formula & case & method & remark & result \\
\hline
aqueous cleavage of the Si-N bond of Si(OSi(OH)3)(OH)2-NHSiH3 (a cluster model of nitride with silica on it) by HF & 1 M etchant, 3 more waters treated explicitly, associative channel & ωB97M-V/C-PCM//B3LYP-D4 & this method missed its lab check; the change with temperature is unreliable; ωB97M-V's Si-N barriers are far below those from measured etch rates & log10 of the Eyring rate constant per bond (s⁻¹) at 80 °C and 1 M etchant 5.7 \\
gaseous V(O)H2 & name: dihydridooxovanadium & ωB97X-D3(BJ) & - & charge on the V atom from Hirshfeld population analysis (HPA) 0.57 e; charge on the O atom from Hirshfeld population analysis (HPA) -0.30 e; Hirshfeld atomic charge of each H -0.13 e; Hirshfeld atomic spin population of vanadium 1.09; Hirshfeld atomic spin population of oxygen -0.08; Hirshfeld spin population ρ$_{spin}$ of each H -0.01 \\